First-principles data

[DD-r2SCAN] β-Si3N4, N vacancy paired with Al replacing Si, in its lowest form at each charge (remark: not checked against measurements): charge-state transition level (2+/0) referenced to the VBM = 1.45 eV, pressure coefficient of the energy separation from the VBM up to the (+2/0) level = -30 meV/GPa, d[EC − ε(+2/0)]/dP = 44 meV/GPa
[DFT (r2SCAN)] monoclinic HfO2, O vacancy paired with In replacing Hf, on the O site with 3 Hf neighbours at a mean 2.08 Å, net spin 1 μB at charge 0 and 0 μB at charge -1 (remark: one charge is never the lowest (negative U); this method missed its lab check): charge-state transition level (0/-) referenced to the VBM = 2.54 eV, charge-state transition level (0/-) under the CBM = 2.05 eV
[DD-r2SCAN] hexagonal GaN, Ga vacancy paired with Mn replacing Ga, net spin 3 μB at charge -2 and 4 μB at charge -3: charge-state transition level (2-/3-) referenced to the VBM = 2.45 eV, charge-state transition level (2-/3-) under the CBM = 1.24 eV
[DFT (r2SCAN)] C (space group Fd-3m), Ag on C's site, in its lowest form at each charge (remark: the spin is unsure): charge-state transition level (0/-) referenced to the VBM = 2.91 eV, pressure coefficient of the energy separation from the VBM up to the (0/-1) level = 3 meV/GPa, d[EC − ε(0/-1)]/dP = 2 meV/GPa
[HSE06 + a hydrogenic model with r2SCAN's band mass] cuprite (Cu2O), Si replacing Cu (remark: spin-orbit coupling matters here, and is left out): charge-state transition level (+/0) referenced to the VBM = 1.88 eV, charge-state transition level (+/0) under the CBM = 0.15 eV
[rev-vdW-DF2] S_Pt in free-standing monolayer 1T-PtS2 (remark: such values missed their lab check): charge-state transition level (2+/+) referenced to the VBM = -0.83 eV, charge-state transition level (2+/+) under the CBM = 2.59 eV, CTL (+2/+1) w.r.t. vacuum = -7.39 eV, charge-state transition level (+/0) referenced to the VBM = 0.30 eV, charge-state transition level (+/0) under the CBM = 1.46 eV, CTL (+1/0) w.r.t. vacuum = -6.26 eV
[DD-r2SCAN] hexagonal La2O3 (space group P-3m1), Ti replacing La, in its lowest form at each charge (remark: not checked against measurements): charge-state transition level (2+/+) referenced to the VBM = 1.10 eV, pressure coefficient of the energy separation from the VBM up to the (+2/+1) level = -15 meV/GPa, d[EC − ε(+2/+1)]/dP = 18 meV/GPa
[hybrid DFT (HSE06)] a vacancy of Sn in free-standing monolayer 1T-SnS2 (remark: the same atoms are lower as another defect; one charge is never the lowest in HSE06 (negative U); such values missed their lab check): charge-state transition level (2+/+) referenced to the VBM = 0.73 eV, charge-state transition level (2+/+) under the CBM = 1.79 eV, CTL (+2/+1) w.r.t. vacuum = -6.71 eV, charge-state transition level (+/0) referenced to the VBM = 0.63 eV, charge-state transition level (+/0) under the CBM = 1.89 eV, CTL (+1/0) w.r.t. vacuum = -6.81 eV
[DD-RSH-CAM] tetragonal BaTiO3 (space group P4mm), In on Ba's site (remark: the perfect host is probably unstable at 0 K; this method missed its lab check): charge-state transition level (+/0) referenced to the VBM = 3.03 eV, charge-state transition level (+/0) under the CBM = 1.33 eV, charge-state transition level (0/-) referenced to the VBM = 3.33 eV, charge-state transition level (0/-) under the CBM = 1.02 eV
[hybrid DFT (HSE06)] wurtzite ZnO (space group P63mc), Al on Zn's site next to a vacancy of Zn, in its lowest form at each charge (remark: its two charges lie on unlike sites or axes; not checked against measurements): charge-state transition level (+/0) referenced to the VBM = 0.43 eV, pressure coefficient of the energy separation from the VBM up to the (+1/0) level = -18 meV/GPa, d[EC − ε(+1/0)]/dP = 34 meV/GPa
[r2SCAN with HSE06 band edges + a polaron self-interaction correction] cubic Y2O3 (space group Ia-3), Zn replacing Y, on the 24d site with 6 O neighbours at a mean 2.28 Å (remark: the host's gap may be too narrow; the carriers probably lie mostly on the host's atoms; this method missed its lab check): charge-state transition level (0/-) referenced to the VBM = 1.43 eV, charge-state transition level (0/-) under the CBM = 4.23 eV
[r2SCAN+rVV10] an adatom of C on free-standing monolayer 2H-MoTe2 (remark: the same atoms are lower as another defect; such values missed their lab check): charge-state transition level (0/2-) referenced to the VBM = 1.71 eV, charge-state transition level (0/2-) under the CBM = -0.53 eV, CTL (0/-2) w.r.t. vacuum = -3.37 eV
[DD-r2SCAN] β-Ga2O3 (space group C2/m), Mn on Ga's site, on the Ga site with 6 O neighbours at a mean 2.00 Å, net spin 4 μB at charge 0 and 5 μB at charge -1: charge-state transition level (0/-) referenced to the VBM = 3.84 eV, charge-state transition level (0/-) under the CBM = 1.70 eV
[r2SCAN+rVV10 with HSE06 band edges] In3AlAs4 (space group P-43m), Fe replacing In, an ordered alloy (remark: spin-orbit coupling matters here, and is left out; less sure for a partly filled d or f shell; this method missed its lab check): charge-state transition level (0/-) referenced to the VBM = 0.80 eV, charge-state transition level (0/-) under the CBM = 0.23 eV
[DFT (r2SCAN)] oxygen interstitial defect in amorphous In-Ga-Zn oxide of metal composition In:Ga:Zn = 1:1:2, at a site where it rests at charge 0 as a peroxide ion, with O bonded to Ga at 1.89 Å, Ga at 1.97 Å, and O bonded to Zn at 2.10 Å, In at 2.14 Å (remark: a learned potential made the glass; not checked against measurements, and a related check on crystals missed; one site in one model; includes a lasting rearrangement of the glass): charge-state transition level (0/2-) referenced to the VBM = 0.48 eV
[HISS] α-Al2O3 (space group R-3c), Fe replacing Al, net spin 4 μB at charge +1 and 5 μB at charge 0, in a metastable form at charge +1 (remark: this method missed its lab check): charge-state transition level (+/0) referenced to the VBM = 1.15 eV, charge-state transition level (+/0) under the CBM = 8.29 eV
[hybrid DFT (HSE06)] 4H-SiC (space group P63mc), Er replacing C, on the 2a site with 4 Si neighbours at a mean 1.89 Å (remark: a charge may not be stable; an unsure finite-size correction; the host's gap may be too narrow; not checked against measurements; 4f levels left out): charge-state transition level (5+/4+) referenced to the VBM = 0.01 eV, charge-state transition level (5+/4+) under the CBM = 3.13 eV
[r2SCAN+rVV10 with spin–orbit coupling] Bi_Se in free-standing puckered monolayer SnSe (remark: such values missed their lab check): charge-state transition level (+/0) referenced to the VBM = 0.22 eV, charge-state transition level (+/0) under the CBM = 1.08 eV, CTL (+1/0) w.r.t. vacuum = -4.42 eV, charge-state transition level (0/-) referenced to the VBM = 0.58 eV, charge-state transition level (0/-) under the CBM = 0.72 eV, CTL (0/-1) w.r.t. vacuum = -4.07 eV
[DFT (r2SCAN)] additional ruthenium atom in an amorphous SiOCN matrix containing 11% hydrogen, mean over cells' lowest sites (remark: not checked against measurements; the glass is a bond-switching model; inside a band): charge-state transition level (3+/2+) referenced to the VBM = -0.78 eV
[DFT (r2SCAN)] single N-for-O substitution in an amorphous oxide with cation composition In:Ga:Zn = 1:1:4, at an O site originally bonded to Zn at 1.91 Å, Zn at 1.95 Å, Zn at 1.96 Å, In at 2.18 Å (remark: a learned potential made the glass; not checked against measurements, and a related check on crystals missed; one site in one model; in a larger cell the conduction band may take its electrons): charge-state transition level (+/-) referenced to the VBM = 0.64 eV
[hybrid DFT (HSE06)] ZrO2 (space group Pca21), Si replacing Zr (remark: the host's gap may be too narrow): charge-state transition level (0/2-) referenced to the VBM = 4.90 eV, charge-state transition level (0/2-) under the CBM = 0.63 eV
[r2SCAN with HSE06 band edges] hafnon (HfSiO4), Ru in an interstitial position (remark: a lower state may be missing; less sure for a partly filled d or f shell; the carriers may be the host's own; a charge may not be stable; the host's gap may be too narrow): charge-state transition level (2-/4-) referenced to the VBM = 6.61 eV, charge-state transition level (2-/4-) under the CBM = 0.63 eV
[r2SCAN with HSE06 band edges] LiNbO3-type LiTaO3, C in an interstitial position (remark: a lower state may be missing; the host's gap is unsure): charge-state transition level (4+/2+) referenced to the VBM = 3.55 eV, charge-state transition level (4+/2+) under the CBM = 1.88 eV, charge-state transition level (2+/0) referenced to the VBM = 3.83 eV, charge-state transition level (2+/0) under the CBM = 1.61 eV, charge-state transition level (0/-) referenced to the VBM = 4.11 eV, charge-state transition level (0/-) under the CBM = 1.33 eV
[hybrid DFT (HSE06)] Si2ON2 (space group Cmc21), Mg in an interstitial position (remark: a lower state may be missing; the carriers may be the host's own; the host's gap may be too narrow; this method missed its lab check): charge-state transition level (2+/0) referenced to the VBM = 4.31 eV, charge-state transition level (2+/0) under the CBM = 2.29 eV
[hybrid DFT (HSE06)] Si-I, N in an interstitial position (remark: a lower state may be missing; this method missed its lab check): charge-state transition level (+/0) referenced to the VBM = 0.50 eV, charge-state transition level (+/0) under the CBM = 0.64 eV, charge-state transition level (0/-) referenced to the VBM = 0.84 eV, charge-state transition level (0/-) under the CBM = 0.30 eV [expt.: Si (Fd-3m): defect level below the conduction band 0.142 eV (for N, donor, ion implanted at 625 C, possibly interstitial N)]
[DFT (r2SCAN)] oxygen interstitial in a-InGaZnO4, at a site where it rests at charge 0 as a peroxide ion, with O bonded to Ga at 1.91 Å, In at 2.13 Å, and O bonded to In at 2.19 Å, In at 2.33 Å (remark: a learned potential made the glass; not checked against measurements, and a related check on crystals missed; one site in one model; includes a lasting rearrangement of the glass): charge-state transition level (0/2-) referenced to the VBM = 0.62 eV
[dielectric-dependent range-separated hybrid r2SCAN] substitutional Sn on the Ga site in freestanding GaSe monolayer (remark: such values missed their lab check): charge-state transition level (+/0) referenced to the VBM = 2.26 eV, charge-state transition level (+/0) under the CBM = 1.48 eV, CTL (+1/0) w.r.t. vacuum = -4.53 eV, charge-state transition level (0/-) referenced to the VBM = 2.80 eV, charge-state transition level (0/-) under the CBM = 0.94 eV, CTL (0/-1) w.r.t. vacuum = -4.00 eV
[r2SCAN+rVV10 with spin–orbit coupling] Au on W's site in free-standing monolayer 2H-WSe2 (remark: its spin or shape changed in this method; such values missed their lab check): charge-state transition level (+/0) referenced to the VBM = 0.10 eV, charge-state transition level (+/0) under the CBM = 1.31 eV, CTL (+1/0) w.r.t. vacuum = -4.99 eV
[rev-vdW-DF2] OH group replacing one S atom in a suspended 1T-HfS2 monolayer (remark: depends on the cell's size; such values missed their lab check): charge-state transition level (0/-) referenced to the VBM = 1.54 eV, charge-state transition level (0/-) under the CBM = -0.32 eV, CTL (0/-1) w.r.t. vacuum = -4.98 eV
[G0W0 from r2SCAN + r2SCAN relaxation energies] B-Ta2O5, Pt in an interstitial position (remark: a lower state may be missing; spin-orbit coupling matters here, and is left out; less sure for a partly filled d or f shell; the host's gap is unsure; not converged with the cell's size; not checked against measurements): charge-state transition level (2+/0) referenced to the VBM = 2.75 eV
[DD-r2SCAN] wurtzite AlN (space group P63mc), Ru on Al's site, in its lowest form at each charge (remark: not checked against measurements): charge-state transition level (+/0) referenced to the VBM = 3.17 eV, pressure coefficient of the energy separation from the VBM up to the (+1/0) level = 7 meV/GPa, d[EC − ε(+1/0)]/dP = 36 meV/GPa
[hybrid DFT (HSE06)] B-Nb2O5, B in an interstitial position (remark: a lower state may be missing; the host's gap is unsure; this method missed its lab check): charge-state transition level (3+/2+) referenced to the VBM = 3.42 eV, charge-state transition level (3+/2+) under the CBM = 0.75 eV, charge-state transition level (2+/+) referenced to the VBM = 3.80 eV, charge-state transition level (2+/+) under the CBM = 0.37 eV